First-principles data

Calculations on the (112) surface of Ga2SnBi2 (I4/mmm) with r2SCAN+rVV10 (remark: perhaps lowered by a distortion) yield a surface energy γ of 0.41 J/m2.

Calculations on the (010) face of BeInSiN3 (#9) with r²SCAN yield an ionization potential of 5.68 eV.

With r2SCAN+rVV10, we obtain for the (110) face of Cs6Pb5InBr18 (#1) (remark: perhaps lowered by a distortion) a surface energy γ of 0.25 J/m2.

With r²SCAN, we obtain for the (10-11) face of Zr2Fe3Pd (#166) a surface energy γ of 2.18 J/m2.

Calculations on the (010) face of TlIn7P8 (#42) with the study of adsorption in HSE06+D4 (starting from r2SCAN+rVV10's structures) (remark: on one of two sides that nearly tie) yield an energy of adsorption of oxygen from D4-corrected HSE06 of 0.92 eV, an energy of adsorption of sulfur from D4-corrected HSE06 of -0.28 eV and an E_ads(O) − E_ads(S) (HSE06+D4) of 1.20 eV.

With r²SCAN, we obtain for the (110) face of PbSm2ZrO7 (#40) a surface energy γ of 0.81 J/m2.

With HSE, we obtain for Si2(CN2)N2 (#41) a calculated lowest direct bandgap of 5.86 eV, a mass per unit volume of 2.23 g/cm^3 and an energy above the convex hull of competing phases of 99 meV per atom.

With r²SCAN, we obtain for Nb4VS4 (I4/m) a volume per atom of 16.7 Å3/atom.

Calculations on La4O (#186) (non-spin-polarized) with r²SCAN yield a mass per unit volume of 6.47 g/cm^3, an E_coh per atom of 4.88 eV per atom and a N(EF) of 0.921 per eV per atom.

With r2SCAN+rVV10, we obtain for Al2SbAs (Pmc21) a volume per atom of 25.8 Å3/atom.

With r2SCAN+U, we obtain for the (11-1) surface of La17GdCu6O36 (C2/m) (remark: may be polar) a surface energy γ of 1.11 J/m2.

Calculations on NaNbTe2 (#11) with r2SCAN+rVV10 yield a net magnetization of 0.00 μB per atom.